Computed values

PET-MAD-S 1.6 (machine-learned potential) gives Mg2YAs2 [P-3m1, no. 164] a bulk modulus B_0 of 64 GPa.
PBEsol predicts that W2RuNi [I4/mmm] has a bulk modulus B_0 of 310 GPa.